harmonic transition-state theory on optB88-vdW//rev-vdW-DF2 predicts that the reaction Rh(CH2CHCH2)(CO)2* → Rh(CO)2* + CH2CHCH2* on Rh(211) precovered with 7.5 CO per nm² (1.07 nm² cell) (remark: the same calculation in rev-vdW-DF2 missed its lab check on clean surfaces' barriers; the layer rearranges into a higher form than its reference, and a lower one may exist; may be too fast, as any rise to the separated fragments isn't counted) has a log₁₀ of the forward rate constant k_f (s⁻¹) at 200 °C of 5.1, a log₁₀ of the forward rate constant k_f (s⁻¹) at 300 °C of 6.5, a log₁₀ of the forward rate constant k_f (s⁻¹) at 400 °C of 7.5 and a log10 of the reactive sticking coefficient at 300 °C, neglecting site blocking by the layer of 0.0.
RPBE on rescaled r2SCAN geometries predicts that a free-standing 2.04 nm diameter [010] nanowire of NiSi (space group Pnma) (92 atoms per repeat, as Ni46Si46, 300 K, current along the wire) (remark: not checked against measurements) has a ballistic conductance G_b with E_F shifted by -0.2 eV of 19.7 G₀, a ballistic conductance G_b with E_F shifted by -0.1 eV of 19.3 G₀, a ballistic conductance G_b with E_F shifted by +0.1 eV of 18.3 G₀ and a ballistic conductance G_b with E_F shifted by +0.2 eV of 18.4 G₀.
r2SCAN with HSE06 band edges gives a B_O center in rock salt MgO (remark: an unsure finite-size correction) a Franck-Condon shift d_FC for capture of an electron by a center of charge +4 of 1.73 eV and a photoluminescence linewidth at 300 K for recombination of a conduction-band electron with the defect in charge state +4 of 0.79 eV.
r2SCAN+rVV10 predicts that interstitial Pt in 1T-HfS2 (space group P-3m1) has a r_min(Pt–S), charge state q = +4 of 2.43 angstrom, a r_min(Pt–S), charge state q = +3 of 2.43 angstrom and a r_min(Pt–S), charge state q = 0 of 2.35 angstrom.
r2SCAN+rVV10 gives the reaction O-BMe2* + O3 → O-BMe(OOOMe)* (oxidant's insertion; following O-H* + BMe3 → O-BMe2* + CH4; the grafted B is bonded to one O of the surface) on α-cristobalite SiO2(101) with 4.9 single Si-OH groups per nm² (surface cell area 1.63 nm²) (remark: not checked against measurements) a reactant adsorption energy (negative if bound) of -0.33 eV and a best-site reaction energy, separated reactants to product (best of the sites found) of -3.52 eV.
B3LYP-D4/C-PCM predicts that the first transition state in the aqueous oxidation of the Ge-Ge bond of GeH2(OH)-GeH3 (a cluster model of germanium) by peracetic acid with HF (3 further explicit waters, etchant at 1 mol/L, its parts already together, multistep oxidation; at this point: Ge-O forms and 2 H transfers) has a Ge-Ge bond distance (bond to the leaving group) of 2.439 angstrom, a magnitude of the unstable-mode frequency of 570 cm⁻¹, a Ge···O distance for the bond being formed of 2.212 angstrom and an angle between the incoming and leaving groups at the reaction center of 92 °.
LC-ωPBE-D3(BJ)/SMD//B3LYP-D4 gives the breaking of the Si–F bond in Si(OH)3-F by aqueous OH⁻ (no further explicit waters, etchant at 1 mol/L, associative path) (remark: this method missed its lab check; the change with temperature is unreliable; with so few waters the barrier may be far off) a lg(k/s⁻¹) per bond from Eyring theory at 80 °C and c(etchant) = 1 mol/L of 3.8.
r2SCAN on r2SCAN+rVV10 geometries predicts that a surface O atom (bonded to 2 H and 2 La; donating 2 H bonds to O; 0.3 Å above the adsorbate-free surface's top heavy atom) beside reacted HBr (split into Br (on La) and H (on O)) on hydroxyl-covered hexagonal La2O3(0001) bearing 10.0 OH groups per square nanometer (coverage = 0.83/nm2) (remark: one of several forms of this termination; the surface is metastable, as it has a lower form; other products may be lower) has an initial-state Bader charge of O (no core hole) of -1.37 e.
LC-ωPBE-D3(BJ)/SMD//B3LYP-D4 predicts that Si nitride Si-N scission by HF (SiF3-NHSiH3 cluster, aqueous phase) (no further explicit waters, etchant at 1 mol/L, associative path) (remark: this method missed its lab check; the change with temperature is unreliable; ωB97M-V's Si-N barriers are far below those from measured etch rates) has a lg(k/s⁻¹) per bond from Eyring theory at 80 °C and c(etchant) = 1 mol/L of 0.0.
PBEsol ΔSCF on r2SCAN+rVV10 geometries gives a C atom (bonded to 3 H and N; one of 8 alike) of intact adsorbed Hf(NMe2)4 on β-Si3N4(10-10) surface with 4.5 NH2 and 4.5 NH groups per nm² (coverage = 0.76/nm2) (remark: its lab check passed, but had no case like this) an E_B(C 1s) (adsorbate-free surface E_vac = 0, calibrated to one experimental line) of 288.98 eV.
r2SCAN gives an Al_In center in bixbyite In2O3 (space group Ia-3) (charge 0, S6 symmetry, atom: the defect's Al, with 6 O as neighbours) a highest single-atom vibrational wavenumber with all other atoms frozen of 370 cm⁻¹, a single-atom vibrational frequency along the axis of intermediate stiffness with all other atoms frozen of 367 cm⁻¹ and a ν̃_E (softest axis, all other atoms fixed) of 321 cm⁻¹.
HSE06 on r2SCAN geometries gives a Zn atom (bonded to 5 O at 1.86 to 2.39 Å) in amorphous indium zinc oxide with an atomic In:Zn ratio of 2:1 (quenched, defect-free, sample ID 7) (remark: such values missed their lab check; a learned potential made the glass) a C_Q(⁶⁷Zn) of -32.2 MHz.